DFT results

Within PBEsol, inverse perovskite InLa3O (external pressure of 0.5 GPa) is found to have a cell volume per atom of 25.0 Å3/atom.

Within r2SCAN, GaIrBe4 [F-43m, #216] is found to have a cell volume per atom of 9.5 Å3/atom.

Within PET-OMat-S+D3(BJ) (machine-learned potential), AlGaIn2Sb2P2 [P1, #1] is found to have a cell volume per atom of 26.8 Å3/atom.

IrKSe2 [R-3m, #166] was studied in PET-OMat-S+D3(BJ) (machine-learned potential), where its cell volume per atom equals 22.4 Å3/atom.

Within PBEsol, NbHfP [P-62m, #189] is found to have a cell volume per atom of 16.3 Å3/atom.

Ag4Zn [Immm] was studied in HSE06, where its cell volume per atom equals 17.1 Å3/atom.

Pt2Rb3KH4 [P-4m2, #115] (uniaxial [100] strain of -0.8%) was studied in PBEsol, where its cell volume per atom equals 25.2 Å3/atom.

Within HSE06, RhIr2Mg3 [P4/mmm] is found to have a cell volume per atom of 14.7 Å3/atom.